substrate-free HfO₂ film with a thickness of 8 cation layers, cut parallel to the (101) plane of the polar Pca21 crystal, polar axis [001], (1×2) surface cell of 73 Å² with 1 × (F⁻ adsorbed on the P+ surface, F substituted for O on the P− surface) by r²SCAN+rVV10 (remark: not checked against measurements; the k-mesh can miss a band edge) => E_vac − E_CBM(bulk) at the positive polar face 1.52 eV, χ (bulk CBM, P⁻ surface) 3.00 eV